{"formula": "Ti3NbAl2C2", "sg": "P3m1", "xc": "PBEsol", "average DOS within approximately ±0.4 eV of the Fermi level [states/eV per atom]": 0.370}
{"formula": "Y₂CoGa₈", "sg": "P4/mmm", "case": "neutral native gallium interstitial (Gaᵢ), 33-atom cell", "xc": "r2SCAN", "average DOS within approximately ±0.4 eV of the Fermi level [states/eV per atom]": 0.346}
{"formula": "PtNiGe₂", "sg": "P4mm", "xc": "PBE", "remark": "doubtful: the average over energy may be far from the value at the Fermi level itself, and can even change the other way", "average DOS within approximately ±0.4 eV of the Fermi level [states/eV per atom]": 0.265}
{"formula": "B2 ScAl", "xc": "PBE", "average DOS within approximately ±0.4 eV of the Fermi level [states/eV per atom]": 0.515}
{"formula": "TiAg₃", "sg": "Pm3̄m", "xc": "PBE", "average DOS within approximately ±0.4 eV of the Fermi level [states/eV per atom]": 1.721, "largest on-site spin moment [μ_B]": 0.001, "spin polarisation in the vicinity of the Fermi level [%]": 44.74}
{"formula": "CeCu2SiGe", "sg": "I4mm", "case": "Ni substituting for Cu, 25% Ni", "xc": "PBEsol", "average DOS within approximately ±0.4 eV of the Fermi level [states/eV per atom]": 1.207}
{"formula": "TiTaSi4", "sg": "C2", "case": "As substituting for Si (site 1 of 4), 1 in 20", "xc": "PBEsol", "average DOS within approximately ±0.4 eV of the Fermi level [states/eV per atom]": 0.453}
{"formula": "Hf₄TaC₅", "sg": "I4/m", "case": "neutral carbon vacancy (V_{C}) (next to 5 Hf and 1 Ta), 30-atom cell", "xc": "r2SCAN", "average DOS within approximately ±0.4 eV of the Fermi level [states/eV per atom]": 0.170}
{"formula": "Si₂GeSn", "sg": "P3m1", "case": "neutral tin-on-silicon antisite (Sn_{Si}) (next to 3 Ge and 1 Si), 32-atom cell", "xc": "r2SCAN", "average DOS within approximately ±0.4 eV of the Fermi level [states/eV per atom]": 0.072}
{"formula": "Mo₃VS₈", "sg": "Imm2", "case": "scandium-on-molybdenum substitution (Sc_{Mo}) (site 2 of 2), 1 in 6", "xc": "PBE+D3(BJ)", "average DOS within approximately ±0.4 eV of the Fermi level [states/eV per atom]": 0.335, "spin polarisation in the vicinity of the Fermi level [%]": 3.47, "net spin magnetization integrated over the cell [μ_B]": 0.431, "largest on-site spin moment [μ_B]": 0.094}
{"formula": "InGaNSb", "sg": "R3m", "case": "silicon-on-gallium substitution (Si_{Ga}), 1 in 7", "xc": "PBE", "average DOS within approximately ±0.4 eV of the Fermi level [states/eV per atom]": 0.232}
{"formula": "BaIr₂P₂", "sg": "I4/mmm", "xc": "LDA", "average DOS within approximately ±0.4 eV of the Fermi level [states/eV per atom]": 0.460}
{"formula": "HfSTe", "sg": "P3m1", "case": "chlorine-on-sulfur substitution (Cl_{S}), 1 in 9", "xc": "optB88-vdW", "average DOS within approximately ±0.4 eV of the Fermi level [states/eV per atom]": 0.216}
{"formula": "InNa₃O₂", "sg": "Pmmm", "xc": "LDA", "average DOS within approximately ±0.4 eV of the Fermi level [states/eV per atom]": 0.241}
{"formula": "V₃Cr", "sg": "Fm3̄m", "xc": "r²SCAN+rVV10", "average DOS within approximately ±0.4 eV of the Fermi level [states/eV per atom]": 1.355}
{"formula": "TaNbAl₆", "sg": "C2/m", "case": "zinc-on-aluminum substitution (Zn_{Al}) (next to 8 Al, 2 Nb and 2 Ta), 1 in 18", "xc": "PBEsol", "average DOS within approximately ±0.4 eV of the Fermi level [states/eV per atom]": 0.203}
{"formula": "MgBi", "sg": "P-6m2", "case": "under +1% of biaxial strain in the (0001) plane", "xc": "r2SCAN", "average DOS within approximately ±0.4 eV of the Fermi level [states/eV per atom]": 0.491}
{"formula": "Cu3Au-type MnPt₃", "case": "silver-on-manganese substitution (Ag_{Mn}), 1 in 8", "xc": "PBE", "average DOS within approximately ±0.4 eV of the Fermi level [states/eV per atom]": 0.860, "spin polarisation in the vicinity of the Fermi level [%]": 24.20, "net spin magnetization integrated over the cell [μ_B]": 29.27, "largest on-site spin moment [μ_B]": 3.771}
{"formula": "NbWSSe₃", "sg": "P3m1", "case": "neutral niobium vacancy (V_{Nb}), 24-atom cell", "xc": "r2SCAN", "average DOS within approximately ±0.4 eV of the Fermi level [states/eV per atom]": 0.287}
{"formula": "TaRu₃", "sg": "Pm3̄m", "case": "vanadium-on-tantalum substitution, 1 in 8", "xc": "PBEsol", "average DOS within approximately ±0.4 eV of the Fermi level [states/eV per atom]": 1.077}
{"formula": "ZrTe₂", "sg": "P3̄m1", "case": "neutral copper at an interstitial site (Cuᵢ), 27-atom cell", "xc": "LDA", "average DOS within approximately ±0.4 eV of the Fermi level [states/eV per atom]": 0.358}
{"formula": "PaPt3", "sg": "P63/mmc", "case": "Zr substituting for Pa, 1 in 6", "xc": "r²SCAN+D3(BJ)-ATM", "average DOS within approximately ±0.4 eV of the Fermi level [states/eV per atom]": 0.452}
{"formula": "Pd2Pt2GeSi3", "sg": "Pm", "case": "neutral Si interstitial, 32-atom cell", "xc": "PBE", "average DOS within approximately ±0.4 eV of the Fermi level [states/eV per atom]": 0.289}
{"formula": "PdCo₂Si₆", "sg": "P3̄m1", "xc": "PBEsol", "average DOS within approximately ±0.4 eV of the Fermi level [states/eV per atom]": 0.280}